First-principles data

4H-SiC in P63mc, La on C's site, 4H polytype, hexagonal (h) C site, charge -1, La relaxed off the site, no free-carrier scattering, 1e20 defects/cm³, averaged over directions by r²SCAN + T-matrix and Boltzmann transport (remark: this method missed its lab check on dopants that give free carriers; the defect's scattering is probably a little low) → reduction of the lattice thermal conductivity at 300 K 74 %, added thermal resistivity at 300 K 6.5 m K/kW
wurtzite AlN in P63mc, Ba on Al's site, charge -1, no free-carrier scattering, 1e20 defects/cm³, averaged over directions by r²SCAN + T-matrix and Boltzmann transport (remark: this method missed its lab check on dopants that give free carriers; the defect's scattering is probably a little low) → reduction of the lattice thermal conductivity at 300 K 71 %, added thermal resistivity at 300 K 7.1 m K/kW